Q: What does PBEsol give for Cr2WHfN4 (space group #156) (-2% (0001) biaxial strain) (remark: doubtful)?
A: The density of states within about 0.4 eV of the Fermi level is 0.482 states/eV per atom, the energy relative to the unstrained cell is 16.86 meV/atom and the mean in-plane stress, positive in tension is -14.56 GPa.

Q: What does MS2 give for TiSiO4 (space group #5) (remark: doubtful)?
A: The hole mass (harmonic mean over directions) is 1.696 m_e.

Task: estimate the r²SCAN result for HfMoN2 (space group P-6m2).
Answer: density of states within about 0.2 eV of the Fermi level 0.581 states/eV per atom and mean Fermi velocity 2.874 10⁵ m/s

Q: What does PBEsol give for Bi2ScAlO6 (space group #123)?
A: The calculated band gap is 0.8 eV.

Q: What does PBE give for Na2CoHfO4 (space group #12)?
A: The hole mass (harmonic mean over directions) is 3.486 m_e and the largest spin moment on one atom is 2.560 μB.

Q: What does HSE06@PBE give for Y3Si6N11 (space group #100) (+1.5% (001) biaxial strain)?
A: The calculated smallest direct gap is 4.506 eV.

Task: estimate the PBEsol result for Ga4InP4As (space group #160).
Answer: formation energy -0.3 eV per atom

Q: What does PBE give for Li4AgCuP2 (space group R3m)?
A: The mean electron effective mass is 0.11 electron masses.